Simulation summary

1. Hf24MnSi15 (Imm2): DFT (PBEsol) ρ 11.23 g/cm³, E_hull (compound itself excluded from the hull) 35 meV per atom, electronic DOS g(E_F) 0.68 per eV per atom
2. TiCd (P4/nmm): DFT (r2SCAN) ρ 7.08 g/cm³, E_hull (compound itself excluded from the hull) -8 meV per atom, E_coh 2.95 eV per atom, electronic DOS g(E_F) 0.58 per eV per atom
3. Sr3(BO3)As (P63/mmc): DFT (r2SCAN) ρ 4.20 g/cm³, E_hull (compound itself excluded from the hull) -52 meV per atom, E_coh 5.46 eV per atom
4. HfSnS3 (Pnma): r²SCAN+rVV10 ρ 5.52 g/cm³, E_hull (compound itself excluded from the hull) -12 meV per atom, E_coh 5.18 eV per atom; vs measured: density 5.578 g/cm³ (orthorhombic, calculated from X-ray cell)
5. Li7Mn16O32 (P1): r²SCAN+U ρ 4.26 g/cm³, E_hull (compound itself excluded from the hull) 21 meV per atom
6. Tl9NdTe6 (I4/m): r²SCAN+rVV10 ρ 8.70 g/cm³, E_hull (compound itself excluded from the hull) -8 meV per atom
7. Sm2ZnGa3 (Fmmm): DFT (r2SCAN) ρ 7.35 g/cm³, E_hull (compound itself excluded from the hull) 29 meV per atom, electronic DOS g(E_F) 0.62 per eV per atom
8. germanium ditelluride (P-3m1): r²SCAN+rVV10 ρ 6.67 g/cm³, E_hull (compound itself excluded from the hull) 97 meV per atom, E_coh 2.95 eV per atom, electronic DOS g(E_F) 0.51 per eV per atom